Q: What does ωB97M-V//r²SCAN+rVV10 give for the reaction Zr* + pyridine(g) → Zr(py)* (py = pyridine) at a top Zr atom (originally bonded to 6 F; already out on the surface, 6.4 Å from its lattice site) on ZrO2(-111) (monoclinic, fluorinated surface, 18.0 F/nm²) (reconstructed surface, 1.33 nm² cell) (remark: not checked against measurements; includes a rearrangement of the surface; the surface has many rebuilt forms, and lower ones may exist; the surface is metastable, as it has a lower form)?
A: The reaction energy of the ligand's uptake is -1.82 eV.

Task: estimate the rev-vdW-DF2//r²SCAN+rVV10 result for the reaction Ga* + F* + CH3SH(g) → Ga(SCH3)* + HF(g) at a top Ga atom (originally bonded to 5 F) on GaF3(01-12) at its fivefold site (2.01 nm² cell) (remark: not checked against measurements).
Answer: reaction energy of the ligand's uptake -0.34 eV